Simulation summary

Crystal, Case, Functional, Remark, Result
H-covered diamond(001)-2×1, "neutral Ge atom on C's site, 1.01 nm² cell", r²SCAN+rVV10, -, Bader charge of the Ge atom (in the top atomic layer) 1.41 e; Bader charge of the Ge atom (in the second atomic layer) 1.54 e; Bader charge of the Ge atom (in the third atomic layer (between the dimer rows)) 1.67 e; Bader charge of the Ge atom (in the third atomic layer (under a dimer row)) 1.71 e; Bader charge of the Ge atom (in the fourth atomic layer (between the dimer rows)) 1.68 e; Bader charge of the Ge atom (in the fourth atomic layer (under a dimer row)) 1.71 e
corundum (Al2O3), "C substitutional on O complexed with a F substitutional on O, charge 0, spin 1/2, about C1 symmetry, nucleus: O with 4 Al at 1.82 to 1.98 Å, 2.78 Å from the atom with the most spin", hybrid DFT (HSE06), -, isotropic ¹⁷O hyperfine coupling a -24.5 MHz; axial ¹⁷O hyperfine coupling b (A∥ = a + 2b) -5.18 MHz; quadrupole coupling eQVzz/h of ¹⁷O 2.22 MHz; field-gradient asymmetry η 0.44; net spin on the atom (in its Voronoi cell) 0.036 electrons; net s spin on the atom (in its PAW sphere) 0.003 electrons
m-HfO2, "Lu substitutional on Hf complexed with an O-site vacancy, charge -1, on the O site with 4 Hf at 2.14 to 2.25 Å, atom: Lu with 6 O at 2.14 to 2.29 Å, part of the defect", DFT (r2SCAN), the vacancy's electrons may be shared out unevenly, Bader charge of Lu (ground state) 2.09 e
a-In-Ga-O (cation ratio In:Ga = 3:1), "O atom (bonded to 4 In; 3.89 Å from the defect) at an O vacancy holding two H (charge +2; as one H on metal and a hydroxyl; the missing O was bonded to 2 In and 2 Ga; nearest metals Ga at 1.8 Å, In at 2.4 Å, Ga at 2.4 Å, In at 2.4 Å and Ga at 3.4 Å)", HSE06 on r²SCAN geometries, such values missed their lab check; a learned potential made the glass, quadrupole coupling C_Q of ¹⁷O -2.12 MHz
tetragonal rutile SnO2, "In substitutional on Sn, total spin moment of 2 μB in the +1 charge state and 1 μB in the 0 charge state", HISS, "such barriers missed their lab check, and real ones can be far lower", classical capture barrier from the configuration-coordinate curves (electron capture at charge +1) 0.48 eV; Marcus capture barrier (electron capture at charge +1) 0.51 eV; classical capture barrier from the configuration-coordinate curves (hole capture at charge 0) 0.04 eV; Marcus capture barrier (hole capture at charge 0) 0.04 eV
antipolar orthorhombic (Pbca) HfO2 with Mg on 3.12% of the cation sites and Ta on 6.25% of the cation sites, "stress-free, one quasi-random Hf29Ta2MgO64 cell", r²SCAN+rVV10, -, effective coordination number of O 3.4; mean bond length of O 2.124 Å
low-density amorphous SiO2 with a single Rh interstitial, "charge state 0, averaged over the lowest-energy site in each cell", DFT (r2SCAN), not checked against measurements; the glass is a bond-switching model, solution energy (against bulk Rh) 3.83 eV; solution energy (against a free Rh atom) -1.58 eV
cubic In2O3, "Rh substitutional on In, charge +1, spin 1/2, on the In site with 6 O at a mean 2.18 Å, about Ci symmetry, nucleus: In with 6 O at 2.13 to 2.27 Å, 3.34 Å from the atom with the most spin, mean of 2 alike", DD-PBE0 on HSE06 geometries, the isotropic part lacks core polarization, isotropic ¹¹⁵In hyperfine coupling a -14.1 MHz; axial ¹¹⁵In hyperfine coupling b (A∥ = a + 2b) 0.42 MHz
(101) surface of α-cristobalite SiO2 with a single-silanol density of 4.9 nm⁻², "etch step (*O)SiF(CH3)2 + H2O(g) → *OH + SiF(CH3)2(OH)(g) (H2O breaking the last Si-O back bond), periodic slab with a lateral area of 1.63 nm²", r²SCAN+rVV10, -, length of the new O-H bond in the product 0.97 Å
reaction Al(C2H5)(MeCp)* → Al(MeCp)* + C2H5* on Al-terminated D023-ZrAl3(110), -, harmonic transition-state theory on r²SCAN+rVV10//rev-vdW-DF2, the same calculation in rev-vdW-DF2 missed its lab check on barriers, "log10 of the forward rate constant in s⁻¹ (200 °C) 12.1; log10 of the forward rate constant in s⁻¹ (300 °C) 12.2; log10 of the forward rate constant in s⁻¹ (400 °C) 12.2; log10 of the backward rate constant in s⁻¹ (300 °C, per site at unit coverages) 10.2"
ScBr3* → ScBr2* + Br* on Sc-precovered Al/Sc-terminated Al3Sc(111) (10.3 Sc/nm²), simulation cell of 1.16 nm² in the surface plane, harmonic transition-state theory on optB88-vdW//rev-vdW-DF2, "the same calculation in rev-vdW-DF2 missed its lab check on clean surfaces' barriers; an adsorbed state may be short-lived; it may split as it lands; may be too fast, as any rise to the separated fragments isn't counted", log10 of the forward rate constant in s⁻¹ (200 °C) 9.6; log10 of the forward rate constant in s⁻¹ (300 °C) 10.1; log10 of the forward rate constant in s⁻¹ (400 °C) 10.5
"I-covered W(110) at a coverage of 7.1 I atoms/nm², starting from the clean surface", "reaction HI(g) → I(surface) + 1/2 H2(g), lateral cell area of 0.85 nm²", RPBE//r²SCAN+rVV10, r2SCAN+rVV10 missed its lab check, mean reaction energy (from zero up to this coverage) -1.41 eV